gaseous SbH(OMe), name: hydrido(methoxo)antimony
functional: ωB97M-V//ωB97X-D3(BJ)
remark: not checked against measurements
adiabatic electron affinity: 1.23 eV

monoclinic hafnium oxide, tantalum-for-hafnium substitution neighboring hydrogen in an interstitial position, charge 0, C1 symmetry, local vibrational mode: the 2nd highest of 3
functional: DFT (r2SCAN)
isotope shift of the harmonic wavenumber (D in place of the defect's H): -348.9 cm-1
harmonic H/D wavenumber ratio (D in place of the defect's H): 1.373

the reaction Al(CH3CH(CH2)CH3)2* + Ta(CH3)3Cl2* → Al(CH3CH(CH2)CH3)2Cl* + Ta(CH3)3Cl* on Al-terminated Al3Ta(110)
functional: harmonic transition-state theory on r2SCAN+rVV10//rev-vdW-DF2
remark: the same calculation in rev-vdW-DF2 missed its lab check on barriers; a pose with a barely broken bond is lower; further bonds break past the saddle
log10 of the backward rate constant in s⁻¹ (300 °C, per site at unit coverages): -3.5

titanium carbide (TiC) [Fm$\bar{3}$m], hydrogen in an interstitial position, energetically preferred site, H with 1 neighboring C, referenced to H$_2$ gas
functional: PBEsol on rescaled r2SCAN geometries
remark: not checked against measurements
solution energy (without zero-point energy): 0.81 eV
solution energy (with zero-point energy from r2SCAN): 0.99 eV

gaseous SiClBr3⁺, doublet, cation of: tribromochlorosilane
functional: ωB97X-D3(BJ)
Si-Cl distance: 1.971 Å
shortest Si-Br distance (center to ligand): 2.121 Å
longest Si-Br distance (center to ligand): 2.240 Å
smallest Br-Si-Br angle: 80 degrees
largest Br-Si-Br angle: 114 degrees
smallest Br-Si-Cl angle: 113 degrees

amorphous mixed oxide of indium, gallium and zinc in the atomic proportions 4:2:3, H atom (neighbours In at 1.84 Å (which has 4 O), In at 2.05 Å (5 O); nearest O at 2.50 and 2.69 Å) at an O vacancy holding two H (charge +2; as one H on metal and a hydroxyl; the missing O was bonded to 3 In; nearest metals In at 2.0 Å, In at 2.2 Å, In at 2.2 Å, Ga at 3.0 Å and Zn at 3.1 Å)
functional: LAK on r2SCAN geometries
remark: such values missed their lab check, which had only other elements; a learned potential made the glass
quadrupole coupling C_Q of ²H: 0.056 MHz
field-gradient asymmetry η: 0.29

thermal ALD of RuAl on Al-terminated RuAl(100) from Ru(EtCp)2, then Al(N(CH3)2)3, then H2, doses: 10 Pa for 2 s then 100 Pa for 10 s then 100 Pa for 10 s, with 5 s purges
functional: a mean-field microkinetic model on r2SCAN+rVV10//rev-vdW-DF2 (worse than guessing on published processes)
remark: this model missed its lab check; depends on steps whose barriers are unknown; the model has no sink for the precursor's carbon, so any that stays limits growth; no growth of RuAl, with solid AlN favoured; that may be false, as this functional puts deposition too far uphill; not yet steady
net Al growth per cycle (300 °C): 0.016 atoms/nm²
net Ru growth per cycle (300 °C): 0.00 atoms/nm²

second transition state in the aqueous cleavage of the Si-C bond of SiF3-CH(SiH3)2 (a cluster model of SiC or SiCO) by HF2⁻, 3 further explicit waters, etchant at 1 mol/L, associative path; at this point: Si-F forms and H transfer
functional: B3LYP-D4/C-PCM
Si-C distance (bond to the leaving group): 1.896 Å
magnitude of the imaginary frequency: 172 cm-1
Si-F distance (forming bond): 2.268 Å
angle between the forming bond and the bond to the leaving group: 179 degrees